Crystal & Space group & Theory & Result \\
\hline
Ta3MoS8 & Cm & r²SCAN+rVV10 & calculated band gap E_g 0.00 eV \\
Cu3GeO4 & I-42m & r²SCAN+U & magnetization 0.12 T; spin polarization P at the Fermi energy -100 % \\
LuCrPoO6 & P-31c & DFT-r2SCAN & n-type DOS effective mass 2.5 m_e; conduction-band effective DOS at 300 K 9.8e+19 cm^-3; separation between the lowest conduction band and the next one of the same spin 0.00 eV; valence-band hole effective mass 2.8 m_e; m*_DOS,h 5.1 m_e; VB effective density of states at 300 K 2.9e+20 cm^-3 \\
LiAlS3O6Cl4 & Pnma & DFT-HSE06 & calculated band gap E_g 4.09 eV \\